According to r²SCAN+SOC, monoclinic La4Pd2Sn5(110) in #12 (4.3 Å thick) has a density of electronic states g(E) within roughly 0.2 eV on either side of the Fermi level of 0.812 states/eV per atom.
At the r²SCAN+D3(BJ) level, the (100) surface of Fr5Br4I in Immm (5.2 Å film) shows an E_surf of 0.19 J/m².
According to rSCAN, a neutral S-on-Se antisite defect (SSe) in hexagonal MgPbSSe in #187 (32-atom supercell, referenced to the pure elements) (remark: doubtful: it includes the strain energy of another functional's geometry) has a defect formation enthalpy ΔHf of -0.25 eV.
According to HSE06, In substituting for Ga in CuGa2AsS2 in I-4m2 (1 in 10) (remark: doubtful) has a theoretical largest gap near EF of 1.145 eV.
According to HSE06, Y3Sc2InN6 in Pmm2 has a mh* (harmonic average over directions) of 0.421 m0.
According to OFR2, hexagonal ZrTiGe in #189 has a theoretical E_gap of 0.00 eV.
At the PBEsol level, tetragonal MgLaPdSi2 in #119 shows a density of electronic states g(E) within roughly 0.2 eV on either side of the Fermi level of 0.250 states/eV per atom, a G_VRH of 64.53 GPa, a Young's modulus E in the Hill approximation of 160.0 GPa, an elastic stiffness c11 of 164.5 GPa, an elastic stiffness c12 of 70.42 GPa and an elastic stiffness c13 of 67.60 GPa.
At the TM level, tetragonal Zr4Ag(110) in #87 (15.1 Å thick) shows a density of electronic states g(E) within roughly 0.2 eV on either side of the Fermi level of 1.265 states/eV per atom.
According to r²SCAN, the (100) surface of LaTi2Rh2 in I4/mmm (4.3 Å film) has a mean NN distance of 2.462 Å, a slab thickness between the outermost nuclei of 2.134 Å and a shortest interatomic contact of 2.310 Å.
At the HSE06 level, the (100) surface of Li2O in P42/mnm (10.7 Å film) shows an IP of 4.12 eV.
According to PBEsol+D3(BJ), orthorhombic SrLaAuSTe2 in #63 has an electron band mass of 0.21 m0.
At the HSE06 level, trigonal Rh3Zn2Sb in #164 (remark: doubtful: it includes the strain energy of another functional's geometry) shows a ΔHf of -0.66 eV/atom.
At the mTASK level, NaCl-type PuSb(001) (9.2 Å thick) shows a net magnetic moment μ of 2.52 Bohr magnetons per atom.
At the PBEsol level, B substituting for C (site 1 of 2) in V4GaC3 in P63/mmc (5.56% B) shows a density of electronic states g(E) within roughly 0.4 eV on either side of the Fermi level of 0.400 states/eV per atom.
According to HSE06, tetragonal Pt5Cu4(100) in #139 (12.1 Å thick) has a theoretical E_gap of 0.00 eV.
According to MACE-MPA-0 (machine-learned potential), Co substituting for Rh (CoRh) in trigonal Y3IrRhPtZn3 in #143 (substituted fraction x = 1/6) has a substitutional energy of 1.32 eV.
According to PBEsol, tetragonal SrLa4Se5 in #139 has an elastic stiffness c33 of 169.1 GPa, an elastic stiffness c44 of 17.86 GPa, a polycrystalline Poisson's ratio ν (Hill average) of 0.285, a polycrystalline P-wave velocity of 4.329 km/s, a transverse wave speed cT in a polycrystalline solid of 2.373 km/s and a θD^el of 260.7 K.
At the r²SCAN+SOC level, Al substituting for Si (AlSi) (next to 1 Fe, 7 Hf and 1 Si) in monoclinic Hf2FeSi2 in #12 (substituted fraction x = 1/12) shows a density of electronic states g(E) within roughly 0.4 eV on either side of the Fermi level of 0.491 states/eV per atom.
At the PBEsol level, Si4C in I41/amd shows a density of electronic states g(E) within roughly 0.2 eV on either side of the Fermi level of 0.103 states/eV per atom.
According to WC, cubic Y2RuCo(110) in #225 (7.1 Å thick) (remark: doubtful: it includes the strain energy of another functional's geometry) has an E_surf of 1.80 J/m².
At the MVS level, LuBiO4 in I41/a (remark: doubtful) shows a mh* (harmonic average over directions) of 1.761 m0.
At the PBEsol+D3(BJ) level, hexagonal KZnP(11-20) in #194 (6.1 Å thick) shows an E_surf of 1.03 J/m².
According to TM, Ir substituting for Pt in NbPtSi in Pnma (1 in 8) has a density of electronic states g(E) within roughly 0.4 eV on either side of the Fermi level of 0.538 states/eV per atom.
At the WC level, zinc-blende InP(110) (6.2 Å thick) shows a theoretical E_gap of 0.67 eV. As measured, bulk InP (F-43m) has a band gap of 1.35 eV (300 K).
At the optB88-vdW level, P substituting for Se (PSe) (site 2 of 4) in trigonal Hf2SnS2Se4 in #156 (substituted fraction x = 1/16) (remark: doubtful) shows a total spin moment per cell of 0.011 μB and a largest on-site spin moment of 0.001 μB.
According to r²SCAN, Pd substituting for Pt (PdPt) in cubic PtAg3 in #221 (substituted fraction x = 1/8) has a density of electronic states g(E) within roughly 0.4 eV on either side of the Fermi level of 0.286 states/eV per atom.
According to HSE06, the (101) surface of MgPd5Ag4 in P4/mmm (9.3 Å film) (remark: doubtful: it includes the strain energy of another functional's geometry) has an E_surf of 1.28 J/m².
According to MACE-MPA-0 (machine-learned potential), NbRh8 in I4/mmm (remark: without LO-TO splitting) has a highest-frequency Γ mode without LO–TO splitting of 207 1/cm.
According to HSE06, tetragonal V4N3(100) in #139 (8.1 Å thick) has a theoretical E_gap of 0.00 eV.
At the r²SCAN level, a neutral Ga vacancy (site 1 of 2) in InGaN2 in Pc (32-atom cell) shows an average outward displacement of the defect's nearest neighbors of 0.271 Å and a largest displacement magnitude among host-lattice atoms of 0.440 Å.
According to r²SCAN, neutral H in an interstitial position (H(i)) in tetragonal Cu8Sb in #139 (27-atom simulation cell) has a density of electronic states g(E) within roughly 0.4 eV on either side of the Fermi level of 0.287 states/eV per atom.
According to r²SCAN, Hf4AuSnN2 in P-6m2 has a density of electronic states g(E) within roughly 0.4 eV on either side of the Fermi level of 0.334 states/eV per atom.